{"formula": "amorphous SiO2 with 4.1 OH/nm²", "case": "band of the symmetric C-H stretch of CH3 bonded to N (2 modes per cell) at the reacting site before the step O-H* + (O)2Hf(C5H5)(NMe2)* → (O)3Hf(C5H5)* + HNMe2 (earlier: HfCp(NMe2)3 binds at O-H and loses NMe2 as HNMe2, then the grafted group loses NMe2 as HNMe2 to another O-H), computational cell 1.5 nm² in area", "xc": "rev-vdW-DF2", "remark": "one small patch, and a learned potential made the glass", "mean length of the bonds involved in the stretch [Å]": 1.109}
{"formula": "adsorbate-free (-111) face of monoclinic-phase HfO2", "case": "band of the Si-O stretch of O bonded to two Hf and Si (mixed with the symmetric N-C stretch of CH3 bonded to N; one mode per cell) at the reacting site after the step SiMe2(NMe2)2 → SiMe2(NMe2)* + NMe2*, computational cell 1.3 nm² in area", "xc": "PBEsol", "remark": "the product may have lower forms", "mean length of the bonds involved in the stretch [Å]": 1.643}
{"formula": "β-Si3N4(0001) functionalized with NH2 at 6.0/nm² and NH at 6.0/nm²", "case": "band of the antisymmetric N-H stretch of NH2 bonded to Si (one mode per cell) at the reacting site before the step N-H* + N-HfCl3* → (N)2HfCl2* + HCl (earlier: HfCl4 binds at N-H and loses Cl as HCl), computational cell 1.5 nm² in area", "xc": "PBEsol", "mean length of the bonds involved in the stretch [Å]": 1.019}